First-principles data

| Compound | Space group | System | Functional | Result |
|---|---|---|---|---|
| Mg2Si | Fm-3m, No. 225 | biaxially strained by +3% in the (110) plane, cell otherwise fixed | PET-OMAD-S (machine-learned potential) | lowest optical phonon at the zone centre (negative if imaginary) 228.7 cm⁻¹ |
| In2Sc2YN5 | Cm, No. 8 | - | r²SCAN+D3(BJ) | mean electronic relative permittivity 8.380; long-wavelength refractive index (mean over directions) 2.895 |